First-principles data

Calculations on Sc9ZrIn2 in P4/mmm with r²SCAN yield a scandium 3d occupation number per atom of 1.8, a mean energy of the filled scandium 3d states measured from the Fermi level of -1.00 eV, a zirconium 4d occupation number per atom of 3.4, a mean energy of the filled zirconium 4d states measured from the Fermi level of -0.93 eV, an indium 5s occupation number per atom of 1.3 and a mean energy of the filled indium 5s states measured from the Fermi level of -5.84 eV.
Calculations on Rh7Y3Si4 in C2/m, No. 12 with r²SCAN yield an yttrium 4d occupation number per atom of 2.1, a mean energy of the filled yttrium 4d states measured from the Fermi level of -2.89 eV, a rhodium 4d occupation number per atom of 8.4, a mean energy of the filled rhodium 4d states measured from the Fermi level of -2.79 eV, a silicon 3p occupation number per atom of 2.7 and a mean energy of the filled silicon 3p states measured from the Fermi level of -3.83 eV.
Calculations on In6Ba5 in P-6m2, No. 187 with r²SCAN yield a barium 5p occupation number per atom of 6.0, a mean energy of the filled barium 5p states measured from the Fermi level of -14.32 eV, an indium 5s occupation number per atom of 1.4, a mean energy of the filled indium 5s states measured from the Fermi level of -5.07 eV, an indium 5p occupation number per atom of 2.6 and a mean energy of the filled indium 5p states measured from the Fermi level of -1.79 eV.
Calculations on Pd2Ni2TiZrHfAs4 in Pm, No. 6 with r²SCAN yield an arsenic 4p occupation number per atom of 3.8 and a mean energy of the filled arsenic 4p states measured from the Fermi level of -4.30 eV.